At the r2SCAN+rVV10 level, C12H20BPSi (P21, no. 4) shows a hole effective mass along [010] of 2.5 mₑ, a mh* (5° from c) of 3.9 mₑ and an effective mass of holes at 5° to the bc-plane normal of 15 mₑ.
At the r2SCAN+U level, the indium chromium vanadium fluoride InCrVF6 (P312, no. 149) shows a c-axis hole mass mh,c of 35 mₑ.
At the r2SCAN+U level, the gadolinium titanium oxide GdTi2O5 (Pbam, no. 55) shows a c-axis hole mass mh,c of 1.9 mₑ.
According to r2SCAN, Be5Te3Se2 (I-4m2, no. 119) has a m* of holes parallel to the (001) plane of 0.36 mₑ and a c-axis hole mass mh,c of 0.74 mₑ.
According to r2SCAN+rVV10, C10H13ClN2O4 (P21, no. 4) has a hole effective mass along [010] of 3.3 mₑ and an a-axis hole effective mass of 9.2 mₑ.
At the r2SCAN+rVV10 level, C8H14 (P21/c, no. 14) shows an a-axis hole effective mass of 1.8 mₑ and a hole effective mass along [010] of 2.8 mₑ.
At the r2SCAN+rVV10 level, BaBS3 (P1, no. 1) shows a hole effective mass mh* at 12° to the [110] axis of 1.1 mₑ, a hole mass 22° off the a-axis of 2.4 mₑ and a hole effective mass mh* at 2° from the (001) normal of 19 mₑ.
According to r2SCAN, the silver scandium titanium selenide Ag3Sc3TiSe8 (R-3m, no. 166) has a m* of holes parallel to the (001) plane of 0.27 mₑ and a c-axis hole mass mh,c of 0.89 mₑ.
At the r2SCAN+rVV10 level, C5H11F4N2P (P-1, no. 2) shows a hole effective mass mh* at 24° to the [11−1] axis of 2.4 mₑ and a hole effective mass mh* at 8° to the [1−11] axis of 12 mₑ.
According to r2SCAN+rVV10, C18H17N3 (P-1, no. 2) has a hole effective mass mh* at 20° to the [01−1] axis of 1.9 mₑ and a hole effective mass mh* at 19° to the [011] axis of 6.8 mₑ.
At the r2SCAN+rVV10 level, Se2S (P21, no. 4) shows an effective mass of holes along c* of 0.98 mₑ, a hole effective mass along [010] of 1.1 mₑ and an a-axis hole effective mass of 1.3 mₑ.
According to r2SCAN, the potassium rhodium beryllium hydride KRhBeH6 (P312, no. 149) has a m* of holes parallel to the (001) plane of 0.75 mₑ and a c-axis hole mass mh,c of 3.9 mₑ.
According to r2SCAN+rVV10, C15H9F5N2O2 (P-1, no. 2) has a hole effective mass mh* at 9° from the (001) normal of 10 mₑ.
At the r2SCAN level, RaPb(BO3)2 (R-3, no. 148) shows a m* of holes parallel to the (001) plane of 5.0 mₑ and a c-axis hole mass mh,c of 7.9 mₑ.
At the r2SCAN+U level, the barium lanthanum iron oxide BaLaFeO4 (I4mm, no. 107) shows a m* of holes parallel to the (001) plane of 0.58 mₑ.
At the r2SCAN+U level, the chromium niobium fluoride CrNbF6 (I4/mmm, no. 139) shows a m* of holes parallel to the (001) plane of 4.6 mₑ.
At the r2SCAN+U level, the lithium nickel molybdenum oxide Li4NiMoO6 (C2, no. 5) shows a hole effective mass mh* at 5° to the [101] axis of 1.7 mₑ, a hole effective mass along [010] of 2.6 mₑ and a hole effective mass mh* at 5° to the [10−1] axis of 6.3 mₑ.
According to r2SCAN+U+rVV10, the thallium cobalt indium chloride TlCoInCl6 (C2, no. 5) has a hole effective mass mh* at 13° from the (001) normal of 0.81 mₑ, a hole mass 13° off the a-axis of 1.7 mₑ and a hole effective mass along [010] of 1.8 mₑ.
At the r2SCAN+rVV10 level, C8H24Cl2N4 (P21/c, no. 14) shows a hole effective mass along [010] of 2.3 mₑ, a hole effective mass mh* at 13° to the [10−1] axis of 13 mₑ and a hole effective mass mh* at 23° to the [101] axis of 40 mₑ.
At the r2SCAN+U level, the manganese hafnium fluoride Mn2HfF8 (C2/m, no. 12) shows a hole effective mass along [010] of 38 mₑ and a hole effective mass mh* at 7° to the [10−1] axis of 41 mₑ.
At the r2SCAN+rVV10 level, the magnesium scandium gallium chloride MgScGaCl6 (P-31c, no. 163) shows a m* of holes parallel to the (001) plane of 1.0 mₑ and a c-axis hole mass mh,c of 0.68 mₑ.
At the r2SCAN+rVV10 level, FrAg2CuSe2 (C2/m) shows an effective mass of holes at 7° to the bc-plane normal of 0.40 mₑ, a hole effective mass along [010] of 1.1 mₑ and a mh* (7° from c) of 1.4 mₑ.
At the r2SCAN+rVV10 level, the rubidium praseodymium samarium selenide Rb3Pr2SmSe6 (C2/m, no. 12) shows an a-axis hole effective mass of 0.57 mₑ, a hole effective mass along [010] of 0.57 mₑ and an effective mass of holes along c* of 3.1 mₑ.
According to r2SCAN+rVV10, the potassium bismuth uranium selenide K3Bi3USe8 (R-3m, no. 166) has a m* of holes parallel to the (001) plane of 11 mₑ.